compound, symmetry, system, method, remark, result
NiSi, Pnma, "free-standing 0.83 nm thick (010) film, 5 atomic layers", PBEsol on rescaled r²SCAN geometries, not checked against measurements, energy ΔE above the bulk crystalline phase (T = 0 K) 0.380 eV per atom; excess energy normalized by the nominal surface area at 0 K 2.15 J/m^2
nitrided 4H-SiC/SiO2 stack with (0001) and (000-1) interfaces, -, N atom (bonded to 3 Si at 1.72 to 1.73 Å; 1.0 Å into the amorphous SiO2 from the interface at the Si face (0001) of 4H-SiC) in a stack, r²SCAN ΔSCF on HSE06 geometries, atoms' shifts narrowly missed their lab check; one small model of the interface, "N 1s binding energy relative to the 4H-SiC valence band maximum, calibrated to one measured line 396.41 eV"
HCHO adsorbate on a hydroxylated TiO2(001) anatase surface with a terminal OH coverage of 4.7 per nm², -, "coverage 0.78 per nm², intact", rev-vdW-DF2//r²SCAN+rVV10, "not checked against measurements; the real surface's reconstruction is left out; at best metastable, as a reacted form is lower in r2SCAN+rVV10", adsorption energy (negative if bound) -0.53 eV
wurtzite AlN, P63mc, "C on N's site next to interstitial H, charge 0", r2SCAN, such values missed their lab check, "initial-state contribution to the N 1s XPS binding-energy shift from the pristine crystal, averaged over 2 atoms 2.6 Å from the defect centre 0.04 eV; initial-state contribution to the N 1s XPS binding-energy shift from the pristine crystal, averaged over 2 atoms 2.8 Å from the defect centre -0.05 eV; initial-state N 1s BE shift vs. pristine bulk (one atom, 3.2 Å from defect center) -0.02 eV; initial-state N 1s BE shift vs. pristine bulk (one atom, 3.4 Å from defect center) -0.05 eV; initial-state N 1s BE shift vs. pristine bulk (one atom, 3.6 Å from defect center) 0.01 eV"
reaction 3 Rh(Me-amd)(CO)2(g) + 4 SiH3N(CH3)2(g) → Rh3Si4(s) + 3 CH3NCCH2(g) + 4 CH3NCH2(g) + 3 HCN(g) + 6 CO(g) + 25/2 H2(g), -, "Me-amd: N,N'-dimethylacetamidinate", ωB97M-V with measured sublimation enthalpies and rev-vdW-DF2's formation energy of the solid, this method missed its lab check, ΔH_rxn(298 K) 9.23 eV
Ti-alloyed polar Pca2₁ Hf0.5Zr0.5O2 with Ti on 6.25% of cation sites, -, "(111) film at +2% biaxial strain, one quasi-random Hf15Zr15Ti2O64 cell, uniform polarization reversal through the tetragonal structure", LDA, the same calculation in r2SCAN+rVV10 missed its lab check; real films switch at far lower fields, "intrinsic coercive field for forward switching, from the steepest slope of the energy path 10.8 MV/cm; theoretical intrinsic coercivity from the steepest slope of the polarization-reversal path, backward 10.7 MV/cm"
H-passivated Al0.25Ga0.75N(0001), -, "reaction Mg(C5H5)2(g) + H* → MgC5H5* + C5H6(g) (exchange with a surface group; the molecule's C atom bonds to the surface group's H atom, and the rest of the molecule stays on the surface) at a surface Ga atom, H on three top atoms in four, 1.04 nm² cell", r²SCAN+rVV10, crowded by its periodic images; one random arrangement of the alloy; other bonds change too, "zero-point vibrational correction to Ea, from the start of the path -0.06 eV; zero-point correction to ETS, with the separated reactants as the zero of energy -0.05 eV"
corundum (Al2O3), -, "As at the Al position, charge -3, spin 1/2, about C1 symmetry, nucleus: As with 2 O at 1.99 to 2.01 Å, part of the defect and with the most spin", HSE06, this charge is never the stable one, N↑ − N↓ in the atom's Voronoi cell 0.529 electrons; spin-up minus spin-down s occupation in the atom's PAW sphere 0.002 electrons; Np↑ − Np↓ in the atom's PAW sphere 0.339 electrons; Nd↑ − Nd↓ in the atom's PAW sphere 0.012 electrons
amorphous InGaZnO4 of low density (5.53 g/cm³), -, "O atom (bonded to 1 In, 1 Ga and 2 Zn at 1.84 to 2.18 Å), defect-free, quenched sample 6", r2SCAN, such values missed their lab check; a learned potential made the glass, ¹⁷O NMR quadrupolar coupling parameter C_Q -3.21 MHz; EFG asymmetry parameter η 0.67
"polar orthorhombic (Pca21) Hf0.5Zr0.5O2 with Al on 3.12% of the cation sites, Y on 3.12% of the cation sites and compensating vacancies on 1.56% of the O sites", -, "stress-free, one quasi-random Hf15Zr15AlYO63 cell", PBEsol, not checked against measurements, BH 201 GPa; VRH shear modulus 98 GPa
CH4 adsorbed on the α-cristobalite SiO2 (101) surface with 2.4 OSiMe3 nm⁻² and 2.4 OH nm⁻², -, "coverage 0.61 per nm², intact", r²SCAN+rVV10, one of several forms of this termination, shortest nonbonded H···H distance between adsorbate and surface 2.35 Å; largest Δd(C-H) on adsorption 0.002 Å
aqueous [HfF2(OH)4]²⁻, -, "octahedral, singlet", ωB97M-V/SMD//B3LYP-D4 with no outer waters, -, Hf–F Wiberg bond index (min) 0.54; WBI_max(Hf–F) 0.55; smallest Hf–O(hydroxide) Wiberg bond index (WBI) 0.64; Hf–OH Wiberg bond order (highest value) 0.67
gas-phase reaction Rh(Me-amd)(CO)2 + H2 → RhH(CO)2 + HMe-amd, -, "Me-amd: N,N'-dimethylacetamidinato", transition-state theory on ωB97M(2)//PBE0-D3(BJ), not checked against measurements; the saddle lies below the separated products; a lower saddle may have been missed; oxidative addition wasn't searched, log10 of the pseudo-first-order rate coefficient (s⁻¹) at 200 °C under 100 Pa of the co-reactant -5.3; log10 of the pseudo-first-order rate coefficient (s⁻¹) at 300 °C under 100 Pa of the co-reactant -3.7; log10 of the pseudo-first-order rate coefficient (s⁻¹) at 400 °C under 100 Pa of the co-reactant -2.6
amorphous HfO2 with 6.7 OH per nm², -, "reaction [C4H9S]* + HfCp(NMe2)3 → NMe2* + [C4H9S]Hf(C5H5)(NMe2)2 (HfCp(NMe2)3 = (cyclopentadienyl)tris(dimethylamido)hafnium) at a full inhibitor layer of butanethiol (bound by BuSH + OH* → C4H9S* + H2O; 3.3 per nm²), less one molecule per cell,, 1.19 nm² cell", r²SCAN+rVV10, not checked against measurements; in the adsorbed product the ligand only bridges to the surface; one patch of a glass that a learned potential made, "final-state energy with products adsorbed, relative to reactants at infinite separation -0.34 eV"
[Cu(C4H13N3)(H2O)2]2+ in water, -, "square pyramidal, doublet, ligand bound by 3 amine N; ligand, in any protonation state: diethylenetriamine", B3LYP-D4/C-PCM with no outer waters, -, bond distance d(O–H) for the H with the most positive atomic charge 0.972 Å; ZPE correction 629.5 kJ mol⁻¹; co-ordination number of the copper centre 5
an O vacancy in amorphous In-Ga-Zn oxide (In:Ga:Zn = 5:1:3), -, "168-atom sample no. 4, Fermi level at the conduction band minimum, against ½O2", r2SCAN, a learned potential made the glass; not checked against measurements; corrected for the glass's own relaxation, "formation energy of the energetically most favourable site, charge +2 1.42 eV"